Computed values

- 180° wall with an (010) wall plane in the polar o-phase (Pca2_1) of HfO₂, with the tetragonal pattern reversed and the polar layers in register, which is locally Pbca: HSE06 on r²SCAN+rVV10 geometries (remark: not checked against measurements) σDW -20.8 mJ/m²